* one Mg atom adsorbed on the Ta-terminated side of a clean θ-TaN(0001) slab: rev-vdW-DF2 nearest-neighbor Ta distance at the lowest-energy site 2.90 angstrom, adatom z coordinate at its ground-state site, with the clean surface's topmost atom at z = 0 2.33 angstrom, net Bader charge at the lowest-energy adsorption site 0.97 e, absolute value of the Hirshfeld-projected spin moment on the adatom, most stable site 0.00 Bohr magnetons
* single Cu adatom on the Ta(110) surface whose outermost layer is one-quarter Zr: r2SCAN+rVV10 (remark: the slab's magnetism may be an artefact; the added element's arrangement is assumed) nearest-neighbor Ta distance at the lowest-energy site 2.60 angstrom, adatom z coordinate at its ground-state site, with the clean surface's topmost atom at z = 0 1.60 angstrom, net Bader charge at the lowest-energy adsorption site -0.55 e, absolute value of the Hirshfeld-projected spin moment on the adatom, most stable site 0.00 Bohr magnetons